optB88-vdW//rev-vdW-DF2 gives IrCl(CO)3* + Al* → Ir(CO)3* + AlCl* on Ir(111) predosed to 11.6 Al per nm² (1.03 nm² surface supercell) (remark: the same calculation in rev-vdW-DF2 missed its lab check on clean surfaces' barriers; the surface itself rearranges; an adsorbed state may be short-lived; it may split as it lands; the layer rearranges into a higher form than its reference, and a lower one may exist; the barrier may be too high, as the path starts above the reactants' lowest state; the search may have missed a lower arrangement of the layer; the path may rise further; only an estimate, as no saddle converged) an activation barrier from the separately adsorbed reactants of 1.38 eV.
optB88-vdW//rev-vdW-DF2 gives conversion of Rh(acac)* and H* into Rh* and Hacac* on an Rh(100) slab (Hacac: acetylacetone (enol), acac: acetylacetonate) (remark: the same calculation in rev-vdW-DF2 missed its lab check) an activation barrier from the separately adsorbed reactants of 1.13 eV.
rev-vdW-DF2 gives the reaction Ru(C2H5)Cp(CO)2* + H* → RuCp(CO)2* + C2H6* on Ru(10-15) precovered with 11.8 H per nm² (1.69 nm² surface supercell) (remark: this method missed its lab check on clean surfaces' barriers) an activation barrier from the separately adsorbed reactants of 1.16 eV.
RPBE//rev-vdW-DF2 predicts that the reaction Mo(CO)6* + O* → Mo(CO)5* + CO2* on Mo(321) precovered with 10.8 O per nm² (1.67 nm² cell) (remark: an adsorbed state may be short-lived; the barrier may be too high, as the path starts above the reactants' lowest state) has an activation barrier from the separately adsorbed reactants of 4.87 eV.
rev-vdW-DF2 predicts that the surface reaction of adsorbed MoO2Br2 with adsorbed H, giving adsorbed MoO2Br and HBr, on Si-terminated tetragonal MoSi2(112) carrying 7.3 pre-adsorbed H per nm² (1.24 nm² surface supercell) (remark: this method missed its lab check on clean surfaces' barriers; the surface itself rearranges; the layer rearranges into a higher form than its reference, and a lower one may exist) has an activation barrier from the separately adsorbed reactants of 1.40 eV.